## H-terminated Si(111) (one H per top Si atom) with 1.7 HCl per nm² adsorbed, 1.15 nm² supercell
r2SCAN+rVV10 results
remark: a rebuilt layer, which a real surface needn't reach; this method missed its lab check on level shifts
highest occupied level of the slab (relative to vacuum): -5.41 eV
lowest unoccupied level of the slab (relative to vacuum): -4.07 eV

## low-density amorphous InGaZnO4 (4.75 g/cm³), O atom (bonded to 2 In and 1 Zn; 2.41 Å from the defect) at an O vacancy holding one H (charge -1; as H on metal; the missing O was bonded to 3 In; nearest metals In at 2.0 Å, In at 2.6 Å, In at 2.9 Å, Zn at 3.1 Å and In at 3.6 Å)
LAK on r2SCAN geometries results
remark: such values missed their lab check; a learned potential made the glass; metals trap two of the electrons, and in HSE06 such forms are almost never as stable as charge +1
quadrupole coupling C_Q of ¹⁷O: 5.50 MHz

## amorphous SiO2 surface with 4.1 OH groups per nm², band of the antisymmetric Si-O stretch of OH bonded to Si (mixed with the bend of OH bonded to Si; motion of the slab's own bonds; one mode per cell) at the reacting site after the step O-H* + SiMe3Cl → O-SiMe3* + HCl, 1.5 nm² surface cell
rev-vdW-DF2 results
remark: not checked against measurements; one small patch, and a learned potential made the glass; the product may have lower forms
infrared intensity (per cell, field normal to the surface): 8.7 km/mol

## monoclinic HfO2 (space group P21/c), interstitial Ta, net spin 1 μB at charge +4 and 0 μB at charge +3
HISS results
remark: the spin is unsure; an unsure charge correction; the host also self-traps holes; such barriers missed their lab check, and real ones can be far lower
classical capture barrier from the configuration-coordinate curves (hole capture at charge +3): 2.46 eV
Marcus capture barrier (hole capture at charge +3): 2.49 eV

## Mo (space group Im-3m), isolated 0.63 nm thick (100) slab, 4 atomic layers thick, top surface covered by an ordered chlorine overlayer at 10.1 atoms nm⁻²
r2SCAN results
remark: this method missed its lab check on elements' work functions
work function (mean of the top and bottom faces): 4.33 eV

## a-Si3N4 with 4.3 NH2/nm² and 4.3 NH/nm², reaction NH2* + MeSO3H → O3SMe* + NH3 (MeSO3H = methanesulfonic acid), surface cell area 1.16 nm²
r2SCAN+rVV10 results
remark: its edge-sharing tetrahedra may be unusually reactive; one patch of a glass that a learned potential made; the slab has a lower form
length of the new Si-O bond in the product: 1.69 Å

## ruthenium (0001) bearing a complete H adlayer in the fcc positions, C atom (in CHOS; bonded to H, O and S) of reacted COS (turned into CHOS (with H from the slab, on Ru)), θ = 0.99 nm⁻²
PBEsol ΔSCF on r2SCAN+rVV10 geometries results
remark: not checked against measurements; other products may be lower
core-level C 1s binding-energy shift (relative to C bonded to O and S in gaseous COS, after adding the adsorbate-free surface's work function): -4.14 eV

## bare (110)-oriented tungsten surface, ordered monolayer of the phosphonic acid C4H11O3P (R-PO(OH)2 → RPO3H* + ½ H2, R = butyl), coverage 4.04 molecules nm⁻², 2 per surface cell
optB88-vdW on rev-vdW-DF2 geometries results
remark: not checked against measurements; noisy by about 0.05 eV
work function of the uncoated surface: 5.07 eV

## rock-salt TiN, defect pair of S substituting for N and a vacant N site (S_N–Va_N), at the lowest point of the migration energy curve
r2SCAN results
remark: a rival form or path lies close; not checked against measurements
relaxation volume: 10.7 Å³

## OH-terminated amorphous Al2O3 (7.2 OH nm⁻²), tricarbonyl(trimethylenemethane)ruthenium adsorbed on a full inhibitor layer of bis(dimethylamino)dimethylsilane (bound by SiMe2(NMe2)2 + H* → SiC4H12N* + C2H7N; 1.8 per nm²), surface cell area 1.11 nm²
rev-vdW-DF2//r2SCAN+rVV10 results
remark: not checked against measurements; one patch of a glass that a learned potential made; the slab has a lower form
molecular adsorption energy (negative if bound): -0.49 eV